Simulation summary

## Mo segregated at the Σ3 (112)[11̄0] symmetric tilt grain boundary in fcc Cu, site of lowest segregation energy, one solute atom per 0.63 nm²
r2SCAN meta-GGA results
shortest Mo-Cu distance from the solute: 2.55 Å
net Bader charge of the Mo solute: 0.57 e
Hirshfeld magnetic moment on the Mo solute atom: 0.83 μB
atomic volume of the Mo solute (Voronoi): 12.5 Å3